Computed values

compound & symmetry & system & theory & highest power factor over relaxation time (300 K) [×10¹⁰ W/(m K² s)] & highest power factor over relaxation time (600 K) [×10¹⁰ W/(m K² s)] & highest power factor over relaxation time (900 K) [×10¹⁰ W/(m K² s)] \\
\hline
tetragonal gold indium telluride (AuInTe2) & I-42m & p-type transport & r²SCAN + SOC & 22 & 37 & 42 \\